{"formula": "amorphous InZnO_x (In/Zn = 1/5)", "case": "hydroxyl's O at an O vacancy holding two H (charge +2)", "xc": "HSE06 ΔSCF on r2SCAN geometries", "remark": "a learned potential made the glass; some sites include a lasting rearrangement of the glass", "1σ width of the O 1s core-level shift (CLS) distribution for 6 sites [eV]": 0.49}
{"formula": "amorphous In-Ga oxide (In:Ga = 3:1)", "case": "hydroxyl's O at interstitial H (charge -1; with two electrons trapped on metals)", "xc": "HSE06 ΔSCF on r2SCAN geometries", "remark": "a learned potential made the glass; most sites may ionize in a larger cell; some sites aren't minima in HSE06; some sites include a lasting rearrangement of the glass; most sites are probably less stable than at charge +1", "1σ width of the O 1s core-level shift (CLS) distribution for 32 sites [eV]": 0.46}
{"formula": "InGaZnO4 (amorphous, quench rate = 270 K/ps)", "case": "O atom (of those within 4 Å) whose 1s level changes most at an O vacancy holding one H (charge -1; with two electrons trapped on metals)", "xc": "HSE06 ΔSCF on r2SCAN geometries", "remark": "not checked against measurements; a learned potential made the glass; most sites may ionize in a larger cell; some sites aren't minima in HSE06; some sites include a lasting rearrangement of the glass; most sites are probably less stable than at charge +1", "1σ width of the O 1s core-level shift (CLS) distribution for 26 sites [eV]": 0.58}
{"formula": "amorphous multicomponent oxide with In, Ga and Zn cations in a mole ratio of 4:1:1", "case": "O atom (of those within 4 Å) whose 1s level changes most at an O vacancy holding one H (charge -1; with two electrons trapped on metals)", "xc": "LAK ΔSCF on r2SCAN geometries", "remark": "not checked against measurements; a learned potential made the glass; most sites may ionize in a larger cell; some sites aren't minima in HSE06; some sites include a lasting rearrangement of the glass; most sites are probably less stable than at charge +1", "1σ width of the O 1s core-level shift (CLS) distribution for 23 sites [eV]": 0.52}